First-principles data

With HSE06, we obtain for InSnSb [P3m1] (-1.5% uniaxial strain parallel to [0001]) (remark: doubtful) a mean Fermi velocity of 9.992 10⁵ m/s. Calculations on In2AuAg [Fm-3m] with r2SCAN (remark: doubtful) yield a mean Fermi velocity of 12.46 10⁵ m/s. With LDA, we obtain for HfSi [Cmcm] (remark: doubtful) a mean Fermi velocity of 5.218 10⁵ m/s. Calculations on SnP₃ [Pmm2] (in the unit cell of SnAs₃) with vdW-DF3-opt2 (remark: doubtful) yield a mean Fermi velocity of 4.463 10⁵ m/s.